Calculated properties

Crystal  Space group  Method  Remark  Result
TlPbBr₃  Pnma, no. 62  PBE  -  mass per unit volume 5.979 g/cm³; average nearest-neighbor distance ⟨d_NN⟩ 3.114 Å; a-axis lattice constant 9.505 Å; lattice parameter b 4.500 Å; c 16.92 Å; mean Tl–neighbor distance (9 nearest neighbors) 3.656 Å
Ga₃As₂N  Cmc2₁, no. 36  PBEsol  -  mass per unit volume 5.719 g/cm³; average nearest-neighbor distance ⟨d_NN⟩ 2.130 Å; a-axis lattice constant 11.18 Å; lattice parameter b 6.402 Å; c 6.055 Å; mean As–neighbor distance (4 nearest neighbors) 2.446 Å
Ba₂SrCdGe₄Si  Cm, no. 8  PBEsol  -  mass per unit volume 5.653 g/cm³; average nearest-neighbor distance ⟨d_NN⟩ 2.810 Å; a-axis lattice constant 12.52 Å; lattice parameter b 4.344 Å; c 9.041 Å; angle between the a and c axes of the conventional cell 108.6 deg
CsTlPb₂Br₆  Pmn2₁, no. 31  PBE  -  mass per unit volume 5.312 g/cm³; average nearest-neighbor distance ⟨d_NN⟩ 3.116 Å; a-axis lattice constant 4.593 Å; lattice parameter b 9.983 Å; c 16.79 Å; mean Cs–neighbor distance (9 nearest neighbors) 3.830 Å
ordered Mg₀.₅Cd₀.₅B₂H₈  Cmm2, no. 35  r2SCAN  -  mass per unit volume 1.654 g/cm³; average nearest-neighbor distance ⟨d_NN⟩ 1.292 Å; a-axis lattice constant 8.260 Å; lattice parameter b 8.381 Å; c 5.686 Å; mean Mg–neighbor distance (12 nearest neighbors) 2.219 Å
ordered Al₀.₅In₀.₅N  P4̄m2, no. 115  PBEsol  -  mass per unit volume 5.521 g/cm³; average nearest-neighbor distance ⟨d_NN⟩ 1.975 Å; mean In–neighbor distance (4 nearest neighbors) 2.140 Å; mean Al–neighbor distance (4 nearest neighbors) 1.920 Å
SrCaCrReO₆  F4̄3m, no. 216  PBE  doubtful  mass per unit volume 6.460 g/cm³; average nearest-neighbor distance ⟨d_NN⟩ 2.110 Å; a-axis lattice constant 7.802 Å; mean Sr–neighbor distance (12 nearest neighbors) 2.758 Å; mean Ca–neighbor distance (12 nearest neighbors) 2.758 Å
Ga₄PN₃  P4̄3m, no. 215  PBEsol  -  mass per unit volume 5.476 g/cm³; average nearest-neighbor distance ⟨d_NN⟩ 2.032 Å; a-axis lattice constant 4.743 Å; mean P–neighbor distance (4 nearest neighbors) 2.214 Å; mean N–neighbor distance (4 nearest neighbors) 2.006 Å
Al₂NP  Pmn2₁, no. 31  PBEsol  -  mass per unit volume 2.819 g/cm³; average nearest-neighbor distance ⟨d_NN⟩ 2.018 Å; a-axis lattice constant 3.420 Å; lattice parameter b 6.196 Å; c 5.500 Å; nearest-neighbor distance averaged over Al atoms 1.935 Å
Na₂TeO₃  P3̄, no. 147  r2SCAN  -  mass per unit volume 4.090 g/cm³; average nearest-neighbor distance ⟨d_NN⟩ 2.055 Å; a-axis lattice constant 5.753 Å; c 6.277 Å; mean Na–neighbor distance (6 nearest neighbors) 2.507 Å
ordered Hf₀.₅Zr₀.₅Mo₁.₅W₀.₅  R3m, no. 160  PBE  -  mass per unit volume 11.20 g/cm³; average nearest-neighbor distance ⟨d_NN⟩ 2.838 Å; a-axis lattice constant 5.362 Å; c 13.24 Å; mean W–neighbor distance (6 nearest neighbors) 2.696 Å; mean Mo–neighbor distance (6 nearest neighbors) 2.686 Å
In₃GaSbN₃  Pm, no. 6  PBEsol  -  mass per unit volume 6.845 g/cm³; average nearest-neighbor distance ⟨d_NN⟩ 2.061 Å; a-axis lattice constant 5.645 Å; lattice parameter b 3.320 Å; c 7.808 Å; angle between the a and c axes of the conventional cell 106.6 deg
Ag2CuNiAu4Sn4  C2/m  PBE  -  mass per unit volume 11.19 g/cm³; average nearest-neighbor distance ⟨d_NN⟩ 2.753 Å; a-axis lattice constant 6.071 Å; lattice parameter b 13.30 Å; c 5.885 Å; angle between the a and c axes of the conventional cell 92.09 deg
ordered CdS₀.₅Te₀.₂₅Se₀.₂₅  Pm, no. 6  r2SCAN  -  mass per unit volume 5.245 g/cm³; average nearest-neighbor distance ⟨d_NN⟩ 2.599 Å; a-axis lattice constant 6.076 Å; lattice parameter b 4.327 Å; c 8.674 Å; angle between the a and c axes of the conventional cell 90.03 deg
NaAgPtH₄  I4̄m2, no. 119  PBEsol  -  mass per unit volume 7.001 g/cm³; average nearest-neighbor distance ⟨d_NN⟩ 1.859 Å; a-axis lattice constant 5.022 Å; c 6.206 Å; mean Na–neighbor distance (8 nearest neighbors) 2.361 Å; mean Ag–neighbor distance (8 nearest neighbors) 2.361 Å
ordered Mg₀.₂₅Zn₀.₂₅Cd₀.₅O  Amm2, no. 38  r2SCAN  -  mass per unit volume 5.361 g/cm³; average nearest-neighbor distance ⟨d_NN⟩ 2.018 Å; a-axis lattice constant 3.398 Å; lattice parameter b 8.724 Å; c 7.911 Å; mean Zn–neighbor distance (4 nearest neighbors) 1.986 Å
ordered AuBr₀.₅Cl₀.₅  I4₁md, no. 109  PBEsol  -  mass per unit volume 8.072 g/cm³; average nearest-neighbor distance ⟨d_NN⟩ 2.322 Å; a-axis lattice constant 6.944 Å; c 8.692 Å; mean Cl–neighbor distance (2 nearest neighbors) 2.295 Å; mean Br–neighbor distance (2 nearest neighbors) 2.402 Å
Pb₄SnSeTeS₃  Imm2, no. 44  PBE  -  mass per unit volume 7.169 g/cm³; average nearest-neighbor distance ⟨d_NN⟩ 2.968 Å; a-axis lattice constant 4.317 Å; lattice parameter b 6.162 Å; c 21.77 Å; mean Te–neighbor distance (6 nearest neighbors) 3.168 Å
ordered PbSnSe₁.₅S₀.₅  I4/mmm, no. 139  LDA  -  mass per unit volume 7.343 g/cm³; average nearest-neighbor distance ⟨d_NN⟩ 2.935 Å; a-axis lattice constant 5.923 Å; c 11.87 Å; mean S–neighbor distance (6 nearest neighbors) 2.938 Å; mean Se–neighbor distance (6 nearest neighbors) 2.973 Å
Ba4Mg2In2Si3Ge  Fmm2  PBEsol  -  mass per unit volume 4.575 g/cm³; average nearest-neighbor distance ⟨d_NN⟩ 2.942 Å; a-axis lattice constant 9.142 Å; lattice parameter b 9.878 Å; c 15.83 Å; mean Ge–neighbor distance (3 nearest neighbors) 2.688 Å
ordered GaSb₀.₆P₀.₂As₀.₂  P1, no. 1  PBE  -  mass per unit volume 5.119 g/cm³; average nearest-neighbor distance ⟨d_NN⟩ 2.506 Å; a-axis lattice constant 5.975 Å; lattice parameter b 7.297 Å; c 7.322 Å; mean P–neighbor distance (4 nearest neighbors) 2.417 Å
Na₂SnBi₅  I4/mmm, no. 139  r2SCAN  -  mass per unit volume 8.525 g/cm³; average nearest-neighbor distance ⟨d_NN⟩ 3.444 Å; a-axis lattice constant 7.027 Å; c 9.544 Å; mean Sn–neighbor distance (12 nearest neighbors) 3.467 Å; mean Bi–neighbor distance (12 nearest neighbors) 3.467 Å
ordered CaCd₃Si₀.₅Ge₀.₅  P4mm, no. 99  PBEsol  -  mass per unit volume 6.245 g/cm³; average nearest-neighbor distance ⟨d_NN⟩ 2.760 Å; a-axis lattice constant 6.169 Å; c 5.976 Å; mean Si–neighbor distance (5 nearest neighbors) 2.662 Å; mean Ge–neighbor distance (5 nearest neighbors) 2.715 Å
L10 CuNi  P4/mmm  PBEsol  -  mass per unit volume 9.416 g/cm³; average nearest-neighbor distance ⟨d_NN⟩ 2.465 Å; mean Ni–neighbor distance (12 nearest neighbors) 2.480 Å; mean Cu–neighbor distance (12 nearest neighbors) 2.480 Å